Computed values

MgAgCu2 in #119 by DFT-LDA → density of states within about 0.2 eV of the Fermi energy 0.299 states/eV per atom, average vF 11.41 10⁵ m/s
YRu6P4 in P-6m2, neutral Ru vacancy (12-fold site), 33-atom cell by MS2 (remark: doubtful: the average over energy may be far from the value at the Fermi level itself, and can even change the other way) → density of states within about 0.4 eV of the Fermi energy 0.458 states/eV per atom
Sr2Sn2Bi, thin (110)-oriented layer, about 9 Å thick (on the ordered crystal's own axes), with Ge for the outermost Sn by DFT (PBEsol) → mean nearest-neighbour distance 2.987 angstrom, vertical distance between the top and bottom atoms 7.235 angstrom, distance from a substituted site to the nearest host atom in the film 2.607 angstrom
Ag2TlAlS4 in I-4, In substituting for Al, 1 in 4 by TPSS (remark: doubtful: it includes the strain energy of another functional's geometry) → substitution energy E_sub 1.49 eV
HfRuSi in #62 by DFT (PBEsol) → density of states within about 0.4 eV of the Fermi energy 0.469 states/eV per atom, Voigt–Reuss–Hill shear modulus 89.22 GPa, Young's modulus E in the Hill approximation 233.9 GPa, Poisson's ratio (Hill) 0.311, speed of sound (longitudinal, polycrystalline) 5.444 km s⁻¹, speed of sound (shear waves, polycrystal) 2.851 km s⁻¹
Sc4PtZn2Ga in #166 by vdW-DF3-opt1 → density of states within about 0.4 eV of the Fermi energy 0.628 states/eV per atom
BaSr4O5 in #12, (010) slab, 5.5 Å film by HISS → CBM depth below vacuum 1.22 eV
Ga2SnTe in I-42d, (110) surface, 13.1 Å film by DFT (r2SCAN) → IP 4.62 eV
TiTaNb6 in #38, neutral tantalum vacancy, 32-atom cell, from the pure elements by PET-OMAD-S (machine-learned potential) → E_f 2.49 eV
InGa5P6 in #146 by SOGGA → theoretical max. energy gap near EF 1.154 eV, theoretical energy gap between occupied and unoccupied states 1.154 eV
ScInAl2N4 in #25, substitutional zinc impurity at the aluminum site (site 1 of 2), 1 in 8 by MVS (remark: doubtful) → net spin magnetisation per cell 0.479 μB, largest local spin magnetic moment μ_spin 0.065 μB
In2AlAs3 in P1, Ge substituting for In (site 1 of 4), 1 in 12 by N12 (remark: doubtful: it includes the strain energy of another functional's geometry) → substitution energy E_sub 0.84 eV